Computed values

Task: estimate the PBEsol on r2SCAN+rVV10 geometries result for a freestanding Hf0.5Zr0.5O2 membrane with (011) faces and 8 cation layers, derived from the polar oIII polymorph (Pca2_1) (P ∥ c, alt. Hf/Zr planes, O swapped for NH on both sides, 1 per side per 37 Å²) (remark: not checked against measurements; includes the effect of the field from its faces' net charge; it may have no barrier to the lower form; only metastable).
Answer: excess energy per surface area (mean of both faces, relative to the crystal and free NH3 and H2O at 0 K) 2.066 J/m² and energy relative to the bulk monoclinic (P21/c) phase and free NH3 and H2O at 0 K 659.4 meV per cation

Q: What does HSE06 hybrid DFT give for Te on Se's site beside a vacancy of Se across the layer in free-standing monolayer 2H-WSe2 (remark: such sites, shapes and spins missed their lab check)?
A: The net spin moment (charge 0) is 0.0 μB, the distance from the Te atom to its nearest neighbour, W (charge 0) is 2.68 Å, the Bader charge of the Te atom (charge 0) is -0.26 e, the net spin moment (charge -1) is 1 μB, the distance from the Te atom to its nearest neighbour, W (charge -1) is 2.69 Å and the Bader charge of the Te atom (charge -1) is -0.32 e.

Q: What does HSE06 on r2SCAN+rVV10 geometries give for 2H-MoS2 (P63/mmc) substitutionally doped with phosphorus to 5.8×10²⁰ cm⁻³ (1.56% of the sulfur sites) (layered bulk, neutral dopants in a periodic supercell, undoped r2SCAN+rVV10 lattice parameters, without SOC) (remark: this method missed its lab check)?
A: The optical effective mass along c (undoped host with as many holes in rigid bands) is 1.02 m_e and the optical effective mass perpendicular to c (undoped host with as many holes in rigid bands) is 0.711 m_e.

Q: What does r2SCAN meta-GGA give for an O atom (neighbours In at 2.06 Å (which has 5 O), In at 2.07 Å (6 O), In at 2.14 Å (6 O)) in amorphous indium gallium zinc oxide with an atomic ratio of In:Ga:Zn = 3:2:1 (quenched, defect-free, sample ID 5) (remark: not checked against measurements; a learned potential made the glass)?
A: The initial-state O 1s binding-energy shift (relative to its element's mean in the defect-free film) is -0.58 eV.